{"formula": "VNbO4", "sg": "#44", "case": "neutral oxygen self-interstitial, 24-atom cell, from the pure elements", "xc": "PBEsol", "formation energy [eV]": -1.21}
{"formula": "trigonal Se", "sg": "P3221", "case": "neutral Se vacancy, 27-atom cell, from the pure elements", "xc": "PET-OMat-S (machine-learned potential)", "remark": "doubtful: it includes the strain energy of another functional's geometry", "formation energy [eV]": 0.86}
{"formula": "half-Heusler YNiSb", "case": "neutral vacancy on the antimony sublattice, 24-atom cell, from the pure elements", "xc": "r2SCAN", "formation energy [eV]": 4.62}
{"formula": "Cd2STe", "sg": "#160", "case": "neutral vacancy on the cadmium sublattice (next to 1 S and 3 Te), 28-atom cell, from the pure elements", "xc": "PET-OMat-S (machine-learned potential)", "formation energy [eV]": 2.16}